DFT results

cesium copper niobium telluride Cs$_2$Cu$_2$NbTe$_4$ (C222); r2SCAN+rVV10; states at the Fermi level 0.23 per eV per atom